Simulation summary

Calculations on the Fe_Ga defect (site 3 of 4) in AlAs3Ga2 [P3m1] (substituted fraction x = 1/12) with PBE yield an a-axis lattice constant of 4.048 angstrom, a unit-cell parameter c of 20.07 angstrom, a mean dopant-site bond length (CN = 4) of 2.411 angstrom and a change in average atomic volume of -0.460 %.